First-principles data

ωB97X-D3(BJ) gives the gas-phase reaction Mo(cyclo[CH2CHCHCHCHCHCH])(CO)2 + Si(OH)3(Si(OH)3) → Mo(cyclo[CH2CHCHCHCHCHCH])(Si(OH)3)2(CO)2 (second reactant: a molecular model of an oxygen vacancy, which is an Si-Si bond; surface modeled: silica) a Δ_rS(298 K, 1 bar) of -229.5 J/(mol K) and a reaction zero-point energy change ΔE_ZPE of 13.3 kJ mol⁻¹. r2SCAN gives a Zn atom (bonded to 4 O; 2.66 Å from the defect) at an O vacancy holding one H (charge +1; as H on metal; the missing O was bonded to 3 In; nearest metals In at 1.9 Å, In at 2.3 Å, In at 2.6 Å, Zn at 3.3 Å and Zn at 3.3 Å) in amorphous In-Zn mixed oxide with a molar In-to-Zn ratio of 1:1 (remark: not checked against measurements; a learned potential made the glass; includes a lasting rearrangement of the glass; without the cell's charged background, about 0.2 eV higher per unit of positive charge; with the core hole its sign may differ) a Zn 1s binding energy shift in the initial-state approximation, relative to the Zn mean in the pristine film of 0.12 eV and a ΔE_B(Zn 1s, initial state) with respect to the same site in the defect-free cell of -0.12 eV. r2SCAN molecular dynamics predicts that one impact of a neutral 50 eV Ar atom on free sheet of graphene (incident along the normal, aimed at a point 0.1 Å from the middle of the widest gap between the top atoms, on a line that passes 1.32 Å from C at the top and 1.36 Å from C at the top, slab at 0 K, depths below the host's highest atom, negative above it) (remark: one trajectory, not a mean) has a potential energy change at 219.6 fs of 19.64 eV. rev-vdW-DF2 gives an ordered monolayer of the carboxylic acid C5H10O2 (R-COOH → RCOO* + ½ H2, R = butyl) on bare Pt(111) surface (molecules packed at 3.75 per nm², 1 to a cell) (remark: this kind of calculation missed its lab check) a molecular layer thickness, taken as the vertical distance from the uncoated surface's top atom to the layer's top atom, H not counted of 5.2 angstrom. r2SCAN gives Fe migration by the vacancy mechanism in V2AlC in P63/mmc (on Al's site, paired with a vacancy of Al) (remark: this method missed its lab check) a diffusion activation energy at constant vacancy concentration of 1.05 eV. optB88-vdW//rev-vdW-DF2 gives the loss of one H atom from adsorbed CHCCCHCCHO to the Ir(100) surface, leaving CHCCCHCCO* and H* (remark: the same calculation in rev-vdW-DF2 missed its lab check) an activation barrier relative to the adsorbed reactant of 0.69 eV. harmonic transition-state theory on rev-vdW-DF2 predicts that the reaction Si2H6* → SiH3SiH2* + H* on Si-terminated PtSi(011) (axes b < a < c) precovered with 3.8 CH3 per nm² (periodic surface cell of 1.58 square nanometres) (remark: this method missed its lab check on clean surfaces' barriers) has a base-10 logarithm of the forward reaction rate constant in s⁻¹ at 200 °C of 9.5, a base-10 logarithm of the forward reaction rate constant in s⁻¹ at 300 °C of 9.9, a base-10 logarithm of the forward reaction rate constant in s⁻¹ at 400 °C of 10.2 and a log10 of the backward rate constant in site⁻¹ s⁻¹ at 300 °C and unit coverages of -0.2. HSE06 predicts that substitutional yttrium on the zirconium site in ZrSiO4 (zirconium silicate) in I41/amd (N↑ − N↓ equivalent to 1 μB at q = 0 and 0 μB at q = -1) (remark: the carrier changes its orbital on the way; depends on the cell's size; from an extrapolated curve; such barriers missed their lab check, and real ones can be far lower) has a classical barrier to electron trapping by the defect in charge state 0, from configuration-coordinate curves of 2.33 eV and a hole capture barrier E_b (classical, CCD, initial charge state q = -1) of 0.15 eV. r2SCAN+rVV10 predicts that wurtzite ZnO with Ca on 50% of the cation sites (stress-free, one quasi-random Zn24Ca24O48 cell) (remark: not checked against measurements) has an ε_11^S (static, ⊥ c) of 8.48 and an ε_∥(0) for E ∥ c at fixed strain of 13.68. r2SCAN-D4/SMD//B3LYP-D4 gives the aqueous oxidation of the Ge-Ge bond of Ge(OH)3-GeH3 (a cluster model of germanium) by H2O2 with HF (3 further explicit waters, etchant at 1 mol/L, its parts already together, multistep oxidation) (remark: this method missed its lab check) a Gibbs free energy of association of the separated reactants into the reactant complex at 25 °C of 11.2 kJ mol⁻¹, a ΔG_TS1 relative to infinitely separated reactants (Ge-O made, Ge-Ge broken, 2 H transferred), 25 °C of 80.4 kJ mol⁻¹, a relative Gibbs free energy of the intermediate at 25 °C (bond broken and not replaced, separated reactants = 0) of 52.8 kJ mol⁻¹, a Gibbs energy of the second transition state relative to the separated reactants (Ge-O forms, O-O breaks and 3 H transfers, 25 °C) of 88.0 kJ/mol and a Gibbs free energy of the product complex relative to the separated reactants at 25 °C of -359.8 kJ mol⁻¹. HISS gives a Si dangling bond (backed by one Ge, one O and one Si) with added O near the interface of HfO2/SiO2 on Si0.5Ge0.5(001) strained to Si (Si0.5Ge0.5 side, 0.6 Å from interface 1, i.e. the upper (001) face of Si0.5Ge0.5 meeting SiO2) (remark: one site in one model; the site was built around H, so may be tight; a lower structure may be missing; the passivant also bonds to other atoms; not checked against measurements) a final-minus-initial energy of the passivation reaction, exchanging atoms with molecular O2, at E_F = E_v + E_g/2 of Si0.5Ge0.5 of -5.20 eV and a passivation reaction energy (negative if exothermic) from H2O, releasing H2 (Fermi level at mid-gap of Si0.5Ge0.5) of -2.44 eV. HSE06 gives an O atom (bonded to 2 Hf at 1.94 to 1.97 Å with an angle of 136°; 2.4 Å from the defect's centre; 7.0 Å into the amorphous HfO2 from the interface) at an O vacancy (charge 0; 5.3 Å into the amorphous HfO2 from the interface) in a stack of HfO2 on Si(001) (remark: one small model of the interface) a ground-state O partial charge from intrinsic atomic orbitals of -0.72 e. optB88-vdW//rev-vdW-DF2 gives the reaction CH3CH2I* → C2H5* + I* on Mo(110) precovered with 2.3 acac per nm² (1.75 nm² cell, acac: acetylacetonate) (remark: not checked against measurements; the layer rearranges into a higher form than its reference, and a lower one may exist; the layer has a lower arrangement that the search missed) a ΔE_rxn (species adsorbed separately) of -1.82 eV. r2SCAN+rVV10 gives a 4-atom Fe cluster on TiN(111) capped by 1 ML F occupying the N sites of the following layer (most favorable lying-down configuration) (remark: an idealized termination) a shortest intracluster Fe–Fe distance of 2.30 angstrom, a distance to the nearest surface F atom of 2.23 angstrom, a sum of the Bader charges of the cluster atoms of 0.80 e, a cluster-projected net spin moment, Hirshfeld scheme of 14.4 Bohr magnetons and a cluster adhesion energy referenced to the unrelaxed gas-phase cluster in its supported shape (positive means bound) of 0.96 eV. rev-vdW-DF2 predicts that the reaction RuCl2(CO)3* → RuCl2(CO)2* + CO* on Ru/Si-terminated CsCl-type RuSi(110) precovered with 3.1 N(CH3)2 per nm² (0.97 nm² cell) (remark: this method missed its lab check on clean surfaces' barriers; the surface itself rearranges; the layer rearranges into a higher form than its reference, and a lower one may exist; further bonds break past the saddle) has an activation barrier relative to the adsorbed reactant of 0.67 eV, a saddle-point energy with respect to the gaseous reactant of -2.47 eV and a change in transition-state energy from the clean surface, with both energies relative to the gas of 0.18 eV. r2SCAN+rVV10//rev-vdW-DF2 gives AlClI* → AlCl* + I* on the Al-terminated NiAl(100) surface (remark: the same calculation in rev-vdW-DF2 missed its lab check; the saddle is mainly another motion than the bond's breaking) an activation barrier relative to the adsorbed reactant of 0.02 eV. HSE06 predicts that the zirconium–chlorine complex (Zr_Al–Cl_O) in α-alumina (charge +1, spin 1/2, about C1 symmetry, nucleus: O with 3 Al at 1.85 to 2.04 Å and 1 Zr at 2.20 Å, 2.2 Å from the atom with the most spin) has a principal component of A(¹⁷O) with the smallest absolute value of 0.48 MHz, a principal component of A(¹⁷O) with the second-largest magnitude of 0.96 MHz, an oxygen-17 hyperfine interaction tensor eigenvalue farthest from zero of -9.30 MHz and a core spin-polarisation contribution to A_iso(¹⁷O) of 1.47 MHz. PW6B95-D3(BJ)//ωB97X-D3(BJ) predicts that the reactant complex of the gas-phase oxidative addition Ir(hfac)(CO) + HI → IrH(hfac)I(CO) (singlet; hfac: hexafluoroacetylacetonate) (remark: not checked against measurements) has a relative enthalpy at 298 K (vs. separated reactants) of -132.4 kJ mol⁻¹. RPBE on r2SCAN geometries predicts that Cd on Ta's site in TiTaN2 in I41/amd (an ordered alloy) (remark: not checked against measurements) has a Cd impurity formation energy, referenced to bulk Cd and bulk Ta of 3.72 eV. PBEsol ΔSCF on r2SCAN+rVV10 geometries gives a C atom (in C10H29N5Ta; bonded to 3 H and N; C-N 1.46 Å; one of 7 alike) of reacted Ta(NMe2)5 (split into C8H23N4Ta (on N and Si), H (on N) and C2H6N (on Si)) on bare β-Si3N4(0001) (coverage 0.67 per nm²) (remark: its lab check passed, but had no case like this; the surface is metastable, as it has a lower form; other products may be lower) a BE(C 1s) relative to E_vac of the surface prior to adsorption (single-line experimental calibration) of 291.50 eV. r2SCAN+rVV10//rev-vdW-DF2 gives the reaction CH3OH* → CH3O* + H* on Ru(10-15) precovered with 8.9 O per nm² (1.35 nm² cell) (remark: the same calculation in rev-vdW-DF2 missed its lab check on clean surfaces' barriers; the layer rearranges into a higher form than its reference, and a lower one may exist; the search may have missed a lower arrangement of the layer) an activation barrier relative to the adsorbed reactant of 1.63 eV, an activation barrier for the back reaction starting from separately adsorbed products of 1.33 eV and a change in transition-state energy from the clean surface, with both energies relative to the gas of 1.07 eV. r2SCAN+rVV10 gives near-interface oxygen vacancy in a-Al2O3/a-SiO2 (0.9 Å into the amorphous SiO2 from interface 1, total charge 0, reaction: Si-Si + a free H atom → Si• + H-Si, or a bridge of H) (remark: one path at one site in one model; the start is hardly a minimum; the reactants have a lower arrangement; not checked against measurements) an E_initial (ref. neutral site + isolated H atom) of -0.14 eV. HSE06 ΔSCF on r2SCAN geometries gives an O atom (neighbours Zn at 1.88 Å (which has 3 O), Zn at 1.99 Å (4 O), In at 2.25 Å (6 O), In at 2.53 Å (5 O); 2.4 Å from the defect) at an O vacancy (charge +2; the missing O was bonded to 1 Ga and 3 Zn; nearest metals Zn at 2.1 Å, Zn at 2.3 Å, Ga at 2.9 Å, Zn at 2.9 Å and Zn at 3.4 Å) in amorphous In-Ga-Zn oxide (In:Ga:Zn = 1:1:2) (remark: not checked against measurements; a learned potential made the glass; without the cell's charged background, about 0.2 eV higher per unit of positive charge) a core-electron binding energy shift ΔCEBE of O 1s from the O mean in the defect-free film of 0.54 eV. r2SCAN gives Br bound to the Rh vacancy in RhSi (rhodium silicide) in Pnma (Br neighbouring 6 Si and 1 Rh, vacancy creation included, Br from HBr precursor giving off H2, Rh removed to its elemental phase) (remark: not checked against measurements) an energy of solution ΔE_sol (ZPE not included) of 5.68 eV and a ZPE-corrected solution energy of 5.69 eV.